When Pd₁₂ScTi₃ in P4/mmm is calculated with r²SCAN, the free-carrier plasma frequency is 2.92 eV, the RMS Fermi velocity is 6.82 ×10⁵ m/s, the product of resistivity and mean free path is 41.3 ×10⁻¹⁶ Ω m², the smallest intraband plasma frequency is 2.67 eV, the max. plasma freq. is 3.03 eV and the electrical resistivity times electron mean free path (ρ·λ) for transport along the best axis is 37.9 ×10⁻¹⁶ Ω m².
We ran r²SCAN on ScFe6P4 in P-6m2 and found that its free-carrier plasma frequency is 1.12 eV, its RMS Fermi velocity is 1.04 ×10⁵ m/s, its product of resistivity and mean free path is 44.2 ×10⁻¹⁶ Ω m², its smallest intraband plasma frequency is 1.09 eV, its max. plasma freq. is 1.18 eV and its electrical resistivity times electron mean free path (ρ·λ) for transport along the best axis is 39.5 ×10⁻¹⁶ Ω m².
We ran r²SCAN on GaNb₄Zn in P4/mcc and found that its free-carrier plasma frequency is 3.46 eV, its RMS Fermi velocity is 3.42 ×10⁵ m/s, its product of resistivity and mean free path is 14.9 ×10⁻¹⁶ Ω m², its smallest intraband plasma frequency is 3.01 eV, its max. plasma freq. is 4.23 eV and its electrical resistivity times electron mean free path (ρ·λ) for transport along the best axis is 9.18 ×10⁻¹⁶ Ω m².
We ran r²SCAN on Ga₄Ir₂Sc₃ in C2/m and found that its free-carrier plasma frequency is 3.76 eV, its RMS Fermi velocity is 4.64 ×10⁵ m/s, its product of resistivity and mean free path is 17.5 ×10⁻¹⁶ Ω m², its smallest intraband plasma frequency is 3.40 eV, its max. plasma freq. is 4.21 eV and its electrical resistivity times electron mean free path (ρ·λ) for transport along the best axis is 14.9 ×10⁻¹⁶ Ω m².
We ran r²SCAN on BaMg₉Rh₂ in I4₁/amd and found that its free-carrier plasma frequency is 3.06 eV, its RMS Fermi velocity is 4.07 ×10⁵ m/s, its product of resistivity and mean free path is 23.0 ×10⁻¹⁶ Ω m², its smallest intraband plasma frequency is 2.96 eV, its max. plasma freq. is 3.24 eV and its electrical resistivity times electron mean free path (ρ·λ) for transport along the best axis is 21.1 ×10⁻¹⁶ Ω m².
We ran r²SCAN on CuSi₃Sr₂Zn₄ in P4̄m2 and found that its free-carrier plasma frequency is 4.10 eV, its RMS Fermi velocity is 6.47 ×10⁵ m/s, its product of resistivity and mean free path is 19.9 ×10⁻¹⁶ Ω m², its smallest intraband plasma frequency is 2.89 eV, its max. plasma freq. is 4.59 eV and its electrical resistivity times electron mean free path (ρ·λ) for transport along the best axis is 15.8 ×10⁻¹⁶ Ω m².
We ran r²SCAN+rVV10 on AuBi₄Ni in C2/c and found that its free-carrier plasma frequency is 3.86 eV, its RMS Fermi velocity is 5.12 ×10⁵ m/s, its product of resistivity and mean free path is 18.6 ×10⁻¹⁶ Ω m², its smallest intraband plasma frequency is 3.49 eV, its max. plasma freq. is 4.34 eV and its electrical resistivity times electron mean free path (ρ·λ) for transport along the best axis is 15.1 ×10⁻¹⁶ Ω m².
When CaPtSi₂ in Cmcm is calculated with r²SCAN, the free-carrier plasma frequency is 4.97 eV, the RMS Fermi velocity is 6.78 ×10⁵ m/s, the product of resistivity and mean free path is 14.8 ×10⁻¹⁶ Ω m², the smallest intraband plasma frequency is 3.42 eV, the max. plasma freq. is 5.84 eV and the electrical resistivity times electron mean free path (ρ·λ) for transport along the best axis is 10.5 ×10⁻¹⁶ Ω m².
When Be₅Fe in F4̄3m is calculated with r²SCAN, the free-carrier plasma frequency is 2.34 eV, the RMS Fermi velocity is 2.41 ×10⁵ m/s and the product of resistivity and mean free path is 23.1 ×10⁻¹⁶ Ω m².
When LaIrSn2 in Cmcm is calculated with r²SCAN, the free-carrier plasma frequency is 4.29 eV, the RMS Fermi velocity is 6.45 ×10⁵ m/s, the product of resistivity and mean free path is 17.7 ×10⁻¹⁶ Ω m², the smallest intraband plasma frequency is 2.37 eV, the max. plasma freq. is 5.28 eV and the electrical resistivity times electron mean free path (ρ·λ) for transport along the best axis is 11.6 ×10⁻¹⁶ Ω m².
We ran r²SCAN on AlMnTi in Amm2 and found that its free-carrier plasma frequency is 2.07 eV, its RMS Fermi velocity is 1.91 ×10⁵ m/s, its product of resistivity and mean free path is 23.5 ×10⁻¹⁶ Ω m², its smallest intraband plasma frequency is 1.94 eV, its max. plasma freq. is 2.18 eV and its electrical resistivity times electron mean free path (ρ·λ) for transport along the best axis is 21.0 ×10⁻¹⁶ Ω m².
When Al₉Mg₂Rh₃ in C2/c is calculated with r²SCAN, the free-carrier plasma frequency is 3.38 eV, the RMS Fermi velocity is 4.60 ×10⁵ m/s, the product of resistivity and mean free path is 21.9 ×10⁻¹⁶ Ω m², the smallest intraband plasma frequency is 2.35 eV, the max. plasma freq. is 3.89 eV and the electrical resistivity times electron mean free path (ρ·λ) for transport along the best axis is 17.9 ×10⁻¹⁶ Ω m².